Simulation summary

We ran r²SCAN+rVV10 on Hg₂CdZnS₄ in I-4, no. 82 and found that its mass density is 6.19 g/cm3, its energy above the lowest-energy combination of other phases is 28 meV per atom and its E_coh per atom is 2.63 eV/atom.

We ran r²SCAN+U on Ca₈ZnFe₆SnSi₁₆O₄₈ in C2, no. 5 and found that its mass density is 3.71 g/cm3 and its energy above the lowest-energy combination of other phases is 29 meV per atom.

In the lab, SrSO4 (Pnma) shows a density of 3.96 g/cm³ (α, rhombic, 293 K). We ran DFT (r2SCAN) on celestine (strontium sulfate) in Pnma, no. 62 and found that its mass density is 3.96 g/cm3, its energy above the lowest-energy combination of other phases is -324 meV per atom and its E_coh per atom is 5.11 eV/atom.

When NdMn4Al8 in I4/mmm is calculated with DFT (r2SCAN), the mass density is 4.67 g/cm3, the energy above the lowest-energy combination of other phases is 9 meV per atom and the N(EF) is 0.32 per eV per atom.

When La₅Sb₄Br in Immm, no. 71 is calculated with r²SCAN+rVV10, the mass density is 6.21 g/cm3, the energy above the lowest-energy combination of other phases is 21 meV per atom, the E_coh per atom is 4.94 eV/atom and the N(EF) is 0.42 per eV per atom.

When K4As2Se5 in P21/c is calculated with DFT (r2SCAN), the mass density is 3.22 g/cm3, the energy above the lowest-energy combination of other phases is -11 meV per atom and the E_coh per atom is 2.94 eV/atom.

We ran DFT (r2SCAN) on Lu₂ZrO₅ in P-1, no. 2 (no spin) and found that its mass density is 8.25 g/cm3 and its E_coh per atom is 7.36 eV/atom.

When KFeF3 in Cmmm is calculated with r²SCAN+U, the mass density is 3.61 g/cm3 and the energy above the lowest-energy combination of other phases is -21 meV per atom.

When silver orthosilicate in P4₂/n, no. 86 is calculated with r²SCAN+rVV10, the mass density is 6.81 g/cm3, the energy above the lowest-energy combination of other phases is -4 meV per atom and the E_coh per atom is 4.34 eV/atom.

We ran DFT (r2SCAN) on Sc₄ZnGa₁₂ in Im-3m, no. 229 and found that its mass density is 6.11 g/cm3, its E_coh per atom is 3.45 eV/atom and its N(EF) is 0.509 per eV per atom.

When La4N3F in Cmmm is calculated with DFT (r2SCAN), the mass density is 7.00 g/cm3, the energy above the lowest-energy combination of other phases is 23 meV per atom, the E_coh per atom is 5.81 eV/atom and the N(EF) is 0.34 per eV per atom.

When La₃Mg₇Ga₄ in C2/m, no. 12 is calculated with DFT (r2SCAN), the mass density is 4.31 g/cm3, the energy above the lowest-energy combination of other phases is 18 meV per atom, the E_coh per atom is 2.92 eV/atom and the N(EF) is 0.41 per eV per atom.

We ran r²SCAN+rVV10 on Ga₂ZrCl₆ in P2₁/c, no. 14 and found that its mass density is 3.09 g/cm3, its energy above the lowest-energy combination of other phases is 42 meV per atom and its E_coh per atom is 3.77 eV/atom.

We ran DFT (r2SCAN) on Cu2GaTe3 in Imm2 and found that its mass density is 6.07 g/cm3, its energy above the lowest-energy combination of other phases is -3 meV per atom, its E_coh per atom is 3.17 eV/atom and its N(EF) is 0.44 per eV per atom.

We ran DFT (r2SCAN) on Li₃WO₄ in P2/c, no. 13 and found that its mass density is 6.28 g/cm3, its energy above the lowest-energy combination of other phases is 92 meV per atom and its E_coh per atom is 5.26 eV/atom.

Experimentally, MnAl6 (Cmcm) has a density of 3.3065 g/cm³ (single crystal, contains slight Zn, Zn0.03Mn0.96Al6, X-ray density). When MnAl₆ in Cmcm, no. 63 is calculated with DFT (r2SCAN), the mass density is 3.40 g/cm3, the energy above the lowest-energy combination of other phases is 16 meV per atom, the E_coh per atom is 3.66 eV/atom and the N(EF) is 0.30 per eV per atom.

When Ag₄CdGe₂S₇ in Cc, no. 9 is calculated with DFT (r2SCAN), the mass density is 4.78 g/cm3, the energy above the lowest-energy combination of other phases is 4 meV per atom and the E_coh per atom is 3.31 eV/atom.

When FeCoSb₄ in P2/m, no. 10 is calculated with DFT (r2SCAN), the mass density is 8.19 g/cm3, the energy above the lowest-energy combination of other phases is 94 meV per atom, the E_coh per atom is 3.26 eV/atom and the N(EF) is 0.20 per eV per atom.

In the lab, Nd2O2S (P-3m1) shows a density of 6.22 g/cm³. When neodymium oxysulfide in P-3m1, no. 164 is calculated with DFT (r2SCAN), the mass density is 6.27 g/cm3 and the energy above the lowest-energy combination of other phases is -128 meV per atom.

When Tb₂PbO in P4/nmm, no. 129 is calculated with vdW-DF-cx, the mass density is 10.17 g/cm3, the energy above the lowest-energy combination of other phases is -9 meV per atom and the N(EF) is 0.24 per eV per atom.

When MgNiAl4 in Pmma is calculated with DFT (r2SCAN), the mass density is 3.27 g/cm3, the energy above the lowest-energy combination of other phases is -2 meV per atom, the E_coh per atom is 3.74 eV/atom and the N(EF) is 0.28 per eV per atom.

Experimentally, Ti5Si4 (tetragonal, P41212) has a density of 4.25 g/cm³. We ran DFT-PBEsol on Ti₅Si₄ in Pnma, no. 62 and found that its mass density is 4.39 g/cm3, its energy above the lowest-energy combination of other phases is -17 meV per atom and its N(EF) is 0.54 per eV per atom.

We ran DFT (r2SCAN) on Ba₄InSbO₈ in Cmmm, no. 65 and found that its mass density is 6.54 g/cm3, its energy above the lowest-energy combination of other phases is -55 meV per atom and its E_coh per atom is 5.12 eV/atom.

When AgHg₃Cd₈Se₁₂ in P1, no. 1 is calculated with r²SCANh, the mass density is 6.19 g/cm3 and the energy above the lowest-energy combination of other phases is 37 meV per atom.